Al<sub>2</sub>CaO<sub>4</sub> [P2<sub>1</sub>/m], mercury substitutional on aluminum (site 2 of 2), 1 in every 16 substituted
functional: r2SCAN+rVV10
net μ<sub>spin</sub> per cell: 1 μ_B
largest single-site spin moment (m<sub>max</sub>): 0.261 μ_B

NNi<sub>2</sub>Ti<sub>6</sub> [C2/m]
functional: DFT-PBEsol
V/N: 14 Å^3/atom

B<sub>4</sub>Ir<sub>5</sub>La<sub>2</sub> [Fmmm]
functional: r2SCAN+SOC
DOS near E<sub>F</sub> (about ±0.4 eV): 0.257 states/eV per atom

CuP<sub>2</sub>Si [I-42d]
functional: r2SCAN+D3(BJ)
V/N: 17 Å^3/atom

(10-11)-oriented N<sub>4</sub>Sc<sub>3</sub>Zr<sub>2</sub> surface [R-3m], film 5.5 angstroms in thickness
functional: DFT-r2SCAN
mean NN distance: 2.077 Å
separation of the film's two opposite outermost atomic planes: 6.269 Å
shortest interatomic distance d<sub>min</sub>: 1.932 Å

Ruddlesden-Popper Ba2ZrO4 [I4/mmm], Ta substituting for Ba, 1 in 10
functional: r2SCAN+D3(BJ)-ATM
net μ<sub>spin</sub> per cell: 3 μ_B
largest single-site spin moment (m<sub>max</sub>): 0.101 μ_B

CoPt<sub>2</sub>W [I4/mmm]
functional: DFT-PBEsol
v<sub>L</sub> (polycrystal): 5.099 km s⁻¹
transverse wave speed c<sub>T</sub> in a polycrystalline solid: 2.725 km s⁻¹
elastic-constant Debye temperature T<sub>D</sub>: 377.5 K

(001)-oriented As<sub>2</sub>Cd surface [P4<sub>1</sub>2<sub>1</sub>2], film 20.6 angstroms in thickness
functional: r2SCAN+D3(BJ)
surface energy γ: 0.5 J/m²